gaseous C5F12 (name: perfluoropentane) was studied in G0W0@ωB97X-D3(BJ)//ωB97X-D3(BJ) (remark: not checked against measurements), where its electron binding energy of occupied level 12, numbered downward from the highest with degenerate levels taken together equals 20.3 eV, its electron binding energy of occupied level 13, numbered downward from the highest with degenerate levels taken together equals 20.7 eV, its electron binding energy of occupied level 14, numbered downward from the highest with degenerate levels taken together equals 21.5 eV, its electron binding energy of occupied level 15, numbered downward from the highest with degenerate levels taken together equals 21.9 eV, its electron binding energy of occupied level 16, numbered downward from the highest with degenerate levels taken together equals 23.1 eV and its electron binding energy of occupied level 17, numbered downward from the highest with degenerate levels taken together equals 23.8 eV.
gaseous BMe2(OSiH3) (name: dimethyl(siloxy)borane) was studied in G0W0@ωB97X-D3(BJ)//ωB97X-D3(BJ) (remark: not checked against measurements), where its electron binding energy of occupied level 12, numbered downward from the highest with degenerate levels taken together equals 22.3 eV, its electron binding energy of occupied level 13, numbered downward from the highest with degenerate levels taken together equals 23.0 eV and its electron binding energy of occupied level 14, numbered downward from the highest with degenerate levels taken together equals 31.1 eV.
Within G0W0@ωB97X-D3(BJ)//ωB97X-D3(BJ), gaseous BMe2(NCO) (name: (isocyanato)dimethylborane) (remark: not checked against measurements) is found to have an electron binding energy of occupied level 12, numbered downward from the highest with degenerate levels taken together of 22.5 eV, an electron binding energy of occupied level 13, numbered downward from the highest with degenerate levels taken together of 23.5 eV, an electron binding energy of occupied level 14, numbered downward from the highest with degenerate levels taken together of 29.2 eV and an electron binding energy of occupied level 15, numbered downward from the highest with degenerate levels taken together of 34.0 eV.
gaseous SiBr(NMe2) (name: bromo(dimethylamido)silicon) was studied in G0W0@ωB97X-D3(BJ)//ωB97X-D3(BJ) (remark: not checked against measurements), where its electron binding energy of occupied level 12, numbered downward from the highest with degenerate levels taken together equals 21.3 eV, its electron binding energy of occupied level 13, numbered downward from the highest with degenerate levels taken together equals 23.5 eV, its electron binding energy of occupied level 14, numbered downward from the highest with degenerate levels taken together equals 23.6 eV and its electron binding energy of occupied level 15, numbered downward from the highest with degenerate levels taken together equals 28.4 eV.